Calculations on the reaction Zr(hfac)* + 3 F* → ZrF3(hfac)(g) at the added Zr atom (originally bonded to 6 F) on β-ZrF4(100) with one ZrF4 adunit (lateral cell area of 1.54 nm²) with ωB97M-V//r2SCAN+rVV10 (remark: not checked against measurements) yield an energy change on desorption of the etch product of 2.52 eV.
With HSE06-D3(BJ)//r2SCAN+rVV10, we obtain for the reaction AlI* + 2 F* → Al vacancy + AlF2I(g) at a top Al atom (originally bonded to 3 O and 3 F) on fluorinated α-Al2O3 (0001) surface with an F coverage of 15.3 nm⁻² (lateral cell area of 1.37 nm²) (remark: not checked against measurements) an energy change on desorption of the etch product of 3.28 eV.
With HSE06-D3(BJ)//r2SCAN+rVV10, we obtain for the reaction Zr(hfac)3* + F* → Zr vacancy + ZrF(hfac)3(g) at a top Zr atom (originally bonded to 6 F) on (100)-oriented β-ZrF4 surface (lateral cell area of 1.54 nm²) (remark: not checked against measurements; a state may be metastable; crowded by its periodic images) an energy change on desorption of the etch product of 2.34 eV.
Calculations on the reaction Hf(Me2amd)* + 3 F* → Hf vacancy + HfF3(Me2amd)(g) (Me2amd = N,N'-dimethylacetamidinate) at a top Hf atom (originally bonded to 6 F) on (100) HfF4 surface (lateral cell area of 1.52 nm²) with RPBE//r2SCAN+rVV10 (remark: not checked against measurements) yield an energy change on desorption of the etch product of 0.65 eV.
With HSE06-D3(BJ)//r2SCAN+rVV10, we obtain for the reaction Hf(NMe2)3* + F* → Hf vacancy + HfF(NMe2)3(g) at a top Hf atom (originally bonded to 5 F and 1 O) on amorphous HfO2 with 6.7 F/nm² (lateral cell area of 1.19 nm²) (remark: not checked against measurements; one patch of a glass that a learned potential made; the surface is metastable, as it has a lower form) an energy change on desorption of the etch product of 4.77 eV.
Calculations on the reaction Al(py)2* + 3 F* → AlF3(py)2(g) (py = pyridine) at the added Al atom (originally bonded to 5 F) on α-AlF3(01-12) + 1 AlF3 (lateral cell area of 1.92 nm²) with r2SCAN+rVV10 (remark: not checked against measurements; a state may be metastable; crowded by its periodic images) yield an energy change on desorption of the etch product of 3.82 eV.
With rev-vdW-DF2//r2SCAN+rVV10, we obtain for the reaction AlI3* → Al vacancy + AlI3(g) at a top Al atom (originally bonded to 4 F and 2 O) on amorphous-phase AlOF (reconstructed surface, 1.39 nm² cell) (remark: not checked against measurements; a state may be metastable; one site of one small amorphous model) an energy change on desorption of the etch product of 3.03 eV.
With RPBE//r2SCAN+rVV10, we obtain for the reaction Zr(NMe2)3* + F* → Zr vacancy + ZrF(NMe2)3(g) at a top Zr atom (originally bonded to already come out onto the surface, 6.4 Å from its site, and has 6 F) on fluorinated m-ZrO2(-111), F areal density 18.0 × 10¹⁴ cm⁻² (reconstructed surface, 1.33 nm² cell) (remark: not checked against measurements; includes a rearrangement of the surface; the surface has many rebuilt forms, and lower ones may exist; the surface is metastable, as it has a lower form) an energy change on desorption of the etch product of 0.53 eV.
Calculations on the reaction Sc(CO)2* + 3 F* → Sc vacancy + ScF3(CO)2(g) at a top Sc atom (originally bonded to 5 F) on ScF3(100) at its fivefold site (1.62 nm² cell) with ωB97M-V//r2SCAN+rVV10 (remark: not checked against measurements; a state may be metastable; the vacancy's form may be peculiar to r2SCAN+rVV10) yield an energy change on desorption of the etch product of 4.61 eV.
Calculations on the reaction Ga(CH3)2* + F* → Ga vacancy + GaF(CH3)2(g) at a top Ga atom (originally bonded to 5 F) on fivefold site of GaF3(01-12) (lateral cell area of 2.01 nm²) with ωB97M-V//r2SCAN+rVV10 (remark: not checked against measurements; a state may be metastable) yield an energy change on desorption of the etch product of 2.65 eV.
With RPBE//r2SCAN+rVV10, we obtain for the reaction Ca(CH3)2* → Ca vacancy + Ca(CH3)2(g) at a top Ca atom (originally bonded to 7 F) on CaF2(111) (1.52 nm² cell) (remark: not checked against measurements) an energy change on desorption of the etch product of 3.67 eV.
With r2SCAN+rVV10, we obtain for the reaction Ga(PEt3)* + 3 F* → Ga vacancy + GaF3(PEt3)(g) at a top Ga atom (originally bonded to 3 F and 2 O) on fluorinated β-Ga2O3(010) with 11.6×10¹⁴ F/cm² (lateral cell area of 1.37 nm²) (remark: not checked against measurements; the surface is metastable, as it has a lower form) an energy change on desorption of the etch product of 5.64 eV.
Calculations on the reaction MgBr* + F* → Mg vacancy + MgFBr(g) at a top Mg atom (originally bonded to 5 F) on MgF2(110) (1.58 nm² cell) with HSE06-D3(BJ)//r2SCAN+rVV10 (remark: not checked against measurements; a state may be metastable) yield an energy change on desorption of the etch product of 4.80 eV.